rev-vdW-DF2 predicts that Ir(211) with adsorbed cyclo-CH2CH2CH2CHCH has a closest C(ads)–Ir(surf) contact of 2.13 Å, a closest H(ads)–Ir(surf) contact of 1.92 Å, a d_C–H of the adsorbed species of 1.17 Å and a r_max(C–C), adsorbate-internal bonds of 1.54 Å.